formula, symmetry, functional, volume [Å³ per atom]
NbS2, No. 205, r2SCAN+D3(BJ), 18.5